Simulation summary

formula  space group  system  method  remark  surface energy [J/m2]  expt.
alpha-manganese sulfide (001) surface  Fm-3m  10.2 Å slab  SevenNet-l3i5 (machine-learned potential)  not the ground state  0.2  -
AgCu2Sn (11-20) surface  P-6m2  6.1 Å slab  DFT (LDA)  doubtful: the cells may differ in a second way, such as a distortion that only some of them made, so their differences needn't come from the stated change  1.1  -
Hf2CoAuSn2 (11-20) surface  R3m  6.6 Å slab  DFT-PBEsol  -  1.9  -
aluminum arsenide (110) surface  -  6.0 Å slab  DFT (LDA)  -  1.0  -
PtPd3Ni2Si3 (010) surface  Amm2  21.2 Å slab  MACE-MPA-0 (machine-learned potential)  -  1.7  -
Co2HfSi2 (100) surface  I4/mmm  7.4 Å slab  DFT (LDA)  doubtful: it includes the strain energy of another functional's geometry  3.0  -
α-gallium oxide (0001) surface  -  9.1 Å slab  revTPSS  doubtful: it includes the strain energy of another functional's geometry  1.1  -
anti-CdI2-type dititanium oxide (11-20) surface  P-3m1  4.5 Å slab  DFT-PBE  -  2.1  -
chalcopyrite MgSnAs2  I-42d  (110) surface, 10.8 Å film  PBE+D3  doubtful: it includes the strain energy of another functional's geometry  0.7  -
NaSi2N3 (110) surface  Cmc2_1  4.8 Å slab  PET-MAD-S 1.6 (machine-learned potential)  -  1.4  -
iron (001) surface  Fm-3m  18.7 Å slab  DFT-PBE  doubtful: it includes the strain energy of another functional's geometry  3.7  Fe (phase not stated): mean surface energy = 2.1 J/m² (generally measured just below melting point)
Cr3GeN  P-421m  (100) surface, 10.6 Å film  DFT (LDA)  doubtful: it includes the strain energy of another functional's geometry  2.6  -
Ag2CuSn (010) surface  P2_1/m  4.6 Å slab  rev-vdW-DF2  doubtful: it includes the strain energy of another functional's geometry  0.7  -
PtNiGa2 (110) surface  P4/mmm  4.2 Å slab  DFT-PBEsol  -  1.1  -
ruthenium diselenide (100) surface  Pnnm  7.4 Å slab  DFT-PBEsol  doubtful: it includes the strain energy of another functional's geometry  1.8  -
ordered GaP0.6As0.4 (11-20) surface  R3m  3.9 Å slab  DFT (LDA)  doubtful: it includes the strain energy of another functional's geometry  0.7  -